{"compound": "Pb7LaGdTh7Cl48", "space_group": "P1", "method": "r²SCAN+rVV10", "volume per atom [Å3/atom]": 28.1}
{"compound": "SrFe2Ge2", "space_group": "C2/m", "method": "r2SCAN meta-GGA", "volume per atom [Å3/atom]": 18.7}